monoclinic LaMg3N3 (C2/m) by r2SCAN => E_form -1.06 eV atom⁻¹
MgTcO3 (R3c) by HSE06 => E_form -2.07 eV atom⁻¹
A15 V3Al by PBEsol => E_form -0.12 eV atom⁻¹
monoclinic Zn3Be2O5 (P21) by r2SCAN => E_form -2.15 eV atom⁻¹
tetragonal Be13C5N2 (I-4m2) by r2SCAN => E_form -0.47 eV atom⁻¹
monoclinic Ba4IrO6(O2) (C2/m) by r2SCAN => E_form -2.22 eV atom⁻¹
orthorhombic GeB2Se5 (Cmc21) by r²SCAN+rVV10 => E_form -0.13 eV atom⁻¹
orthorhombic Zr2GeO6 (Pbcn) by r2SCAN => E_form -3.06 eV atom⁻¹
hexagonal AuIn2GaO5 (P-6m2) by r2SCAN => E_form -1.61 eV atom⁻¹
orthorhombic Y12MnCo4Pb (Immm) by r2SCAN => E_form -0.18 eV atom⁻¹
orthorhombic BeAl2O4 (beryllium aluminum oxide) (Pnma) by r²SCAN+rVV10 => E_form -3.30 eV atom⁻¹; vs experiment: formation enthalpy = -2301.2 kJ/mol (orthorhombic, 298 K)
Mg3SnP2Se2 (Pmn21) by r²SCAN+rVV10 => E_form -0.81 eV atom⁻¹
monoclinic SrLaYBiSe6 (P21/c) by r2SCAN => E_form -1.72 eV atom⁻¹
tetragonal Fe2PdAs2 (I4/mmm) by r2SCAN => E_form 0.12 eV atom⁻¹
triclinic PtInSi2 (P-1) by r2SCAN => E_form -0.33 eV atom⁻¹
hexagonal close-packed tungsten by r2SCAN => E_form 0.57 eV atom⁻¹